Simulation summary

The etch step (*O)2HfF2 + HF(g) + H2O(g) → (*O)HfF3 + *OH + H2O(g) (HF breaking the Hf-O back bond, with H2O as the proton's relay; once the site has reacted with 1 HF; Hf in place of the reacting Si atom; the site also has a dative bond to *OH) on α-cristobalite SiO2(101) surface with 4.9 single silanols/nm² (lateral cell size: 1.63 nm²) was studied in r2SCAN+rVV10, where its vacuum-aligned HOMO level of the starting slab equals -8.31 eV, its pre-reaction lowest unoccupied energy level of the slab with respect to vacuum equals -1.82 eV, its E_HOMO of the reacted slab (E_vac = 0, any gas product removed) equals -8.26 eV and its bottom of the slab's unoccupied states relative to vacuum at the end of the step, with any evolved gas removed equals -1.99 eV.

An inhibitor layer of bis(dimethylamino)dimethylsilane (bound by SiMe2(NMe2)2 + H* → SiC4H12N* + C2H7N) on amorphous TiO2 with 4.1 OH per nm² (1.46 nm² cell, 0.7 molecules per nm²) was studied in r2SCAN+rVV10 (remark: one patch of a glass that a learned potential made), where its vacuum-aligned highest occupied level of the slab equals -6.20 eV and its E_LUMO of the slab relative to E_vac equals -3.96 eV.

The reaction C2H4(g) → C2H4* (addition to dangling bonds; one C atom bonds to each site) at the two atoms of one dimer (bare Si and bare Si) on otherwise Cl-terminated Si(001)-(2×1) (computational cell spanning 2.36 nm^2) was studied in r2SCAN+rVV10 (remark: its k-points omit Γ, so the gap may be too wide), where its vacuum-referenced highest occupied level of the unreacted slab equals -6.06 eV and its lowest unoccupied energy level of the starting slab with respect to vacuum equals -4.90 eV.

Within HSE06//r2SCAN+rVV10, fluorinated monoclinic HfO2(001) with a bridging F density of 7.6 nm⁻², after HF adsorption at 3.8 nm⁻² (in-plane supercell area: 1.05 nm2) (remark: the starting surface has a lower form) is found to have a highest occupied energy level of the slab with respect to vacuum of -9.11 eV and a conduction band edge position of the slab vs. vacuum of -3.23 eV.

The etch step (*Ge)3Ge(OH) + HF(g) → (*Ge)2GeF(OH) + *GeH (HF breaking the Ge-Ge back bond) on Ge(111) with a single hydrogen atom chemisorbed on each first-layer germanium atom (lateral cell size: 1.25 nm²) was studied in r2SCAN+rVV10 (remark: a structure isn't fully relaxed; its k-points omit Γ, so the gap may be too wide), where its vacuum-aligned HOMO level of the starting slab equals -4.75 eV and its pre-reaction lowest unoccupied energy level of the slab with respect to vacuum equals -3.27 eV.

Within r2SCAN+rVV10, a neutral Ge atom on Si's site in 4H-SiC(000-1) with an adlayer of H (computational cell spanning 0.98 nm^2) (remark: its k-points omit Γ, so the gap may be too wide) is found to have a highest occupied level of the slab (with Ge in the sixth atomic layer, relative to vacuum) of -4.12 eV and a lowest unoccupied level of the slab (with Ge in the sixth atomic layer, relative to vacuum) of -0.97 eV.

Within r2SCAN+rVV10, an inhibitor layer of bis(dimethylamino)dimethylsilane (bound by SiMe2(NMe2)2 + H* → SiC4H12N* + C2H7N) on β-Si3N4(0001) with 6.0 OH/nm² and 6.0 NH/nm² (1.50 nm² surface unit cell, packing density 0.7 molecules/nm²) (remark: one edge is a state of the slab's back; the slab has a lower form) is found to have a vacuum-aligned highest occupied level of the slab of -5.87 eV and an E_LUMO of the slab relative to E_vac of -1.19 eV.

Within r2SCAN+rVV10, adsorbate-free Cr2O3(01-12) (in-plane supercell area: 1.32 nm2) is found to have a highest occupied energy level of the slab with respect to vacuum of -5.16 eV and a conduction band edge position of the slab vs. vacuum of -3.45 eV.

Si0.5Ge0.5(100)-(2×1), with one H on each dimer atom, after adsorbing 4.9 HCl per nm² (in-plane supercell area: 1.23 nm2) was studied in r2SCAN+rVV10 (remark: a rebuilt layer, which a real surface needn't reach; one random arrangement of the alloy; this method missed its lab check on level shifts), where its highest occupied energy level of the slab with respect to vacuum equals -5.66 eV and its conduction band edge position of the slab vs. vacuum equals -4.04 eV.

Within HSE06-D3(BJ)//r2SCAN+rVV10, Cu2O(100) with 5.6 bridging OH per nm² (a model of copper's native oxide) (1.43 nm² cell) is found to have a vacuum-aligned highest occupied level of the slab of -4.90 eV and an E_LUMO of the slab relative to E_vac of -2.51 eV.

A full inhibitor layer of N,N-dimethylaniline (bound by PhNMe2 → PhNMe2*) on a-Al2O3 slab with 7.2 surface OH per nm² (1.11 nm² surface unit cell, packing density 0.9 molecules/nm²) was studied in r2SCAN+rVV10 (remark: another form might fill its gaps; one patch of a glass that a learned potential made; the slab has a lower form; this layer may not form), where its vacuum-aligned highest occupied level of the slab equals -6.12 eV and its E_LUMO of the slab relative to E_vac equals -1.51 eV.

Within r2SCAN+rVV10, monolayer MoS2 + 1.4 F/nm² adsorbed (in-plane supercell area: 1.40 nm2) is found to have a highest occupied energy level of the slab with respect to vacuum of -6.38 eV and a conduction band edge position of the slab vs. vacuum of -4.80 eV.